At the r²SCAN, without spin-orbit coupling, over all directions level, CaB2C6 (space group Fmm2) shows an average electron effective mass of 0.33 m0.
According to HSE06 with spin-orbit coupling where it matters, over all directions, ordered Mg0.8Zn0.2O (space group C2/m) has an average electron effective mass of 0.35 m0.